Simulation summary

the gas-phase reaction Zr(NH2)2(NMe2)2 → Zr(NH2)2(NMe2) + NMe2 was studied in PBE0-D3(BJ) (remark: not checked against measurements), where its bond dissociation enthalpy at 298 K equals 345.8 kJ mol⁻¹ and its entropy of reaction at 298 K and 1 bar equals 180 J/(mol K). the gas-phase reaction BCl2(NCO) → BCl2 + NCO was studied in CCSD(T)//PBE0-D3(BJ) (remark: not checked against measurements), where its bond dissociation enthalpy at 298 K equals 546.5 kJ mol⁻¹. the gas-phase reaction SnMe3Cl → SnMe2Cl + Me was studied in CCSD(T)//PBE0-D3(BJ), where its bond dissociation enthalpy at 298 K equals 292.2 kJ mol⁻¹. the gas-phase reaction BiCl2(OiPr) → BiCl2 + OiPr was studied in CCSD(T)//PBE0-D3(BJ) (remark: not checked against measurements), where its bond dissociation enthalpy at 298 K equals 271.2 kJ mol⁻¹. Within PBE0-D3(BJ), the gas-phase reaction GaMe2(NMe2) → GaMe(NMe2) + Me (remark: not checked against measurements) is found to have a bond dissociation enthalpy at 298 K of 312.2 kJ mol⁻¹ and an entropy of reaction at 298 K and 1 bar of 160 J/(mol K). the gas-phase reaction MoCpEt(CO)3 → MoCpEt(CO)2 + CO was studied in PBE0-D3(BJ) (remark: this method missed its lab check), where its bond dissociation enthalpy at 298 K equals 111.1 kJ mol⁻¹ and its entropy of reaction at 298 K and 1 bar equals 153 J/(mol K). the gas-phase reaction MoCl(OH)4 → Mo(OH)4 + Cl was studied in ωB97M(2)//PBE0-D3(BJ), where its bond dissociation enthalpy at 298 K equals 326.6 kJ mol⁻¹. Within PBE0-D3(BJ), the gas-phase reaction Zn(dmp)2 → Zn(dmp) + dmp (dmp: 3-dimethylaminopropyl) (remark: not checked against measurements) is found to have a bond dissociation enthalpy at 298 K of 309.8 kJ mol⁻¹ and an entropy of reaction at 298 K and 1 bar of 233 J/(mol K). the gas-phase reaction InMe2(NEtMe) → InMe(NEtMe) + Me was studied in CCSD(T)//PBE0-D3(BJ) (remark: not checked against measurements), where its bond dissociation enthalpy at 298 K equals 266.0 kJ mol⁻¹. the gas-phase reaction SnMe2 → SnMe + Me was studied in r2SCAN-D4//PBE0-D3(BJ) (remark: spin-orbit coupling is treated only roughly), where its bond dissociation enthalpy at 298 K equals 211.5 kJ mol⁻¹. the gas-phase reaction SnMe2F2 → SnMeF2 + Me was studied in ωB97M-V//PBE0-D3(BJ), where its bond dissociation enthalpy at 298 K equals 290.3 kJ mol⁻¹, its Gibbs energy change on reaction at 298 K and 1 bar equals 242 kJ mol⁻¹, its Gibbs energy change on reaction at 500 K and 1 bar equals 208 kJ mol⁻¹ and its Gibbs energy change on reaction at 700 K and 1 bar equals 174 kJ mol⁻¹. Within ωB97M(2)//PBE0-D3(BJ), the gas-phase reaction BiH2Ph → BiH2 + Ph (remark: not checked against measurements) is found to have a bond dissociation enthalpy at 298 K of 249.5 kJ mol⁻¹.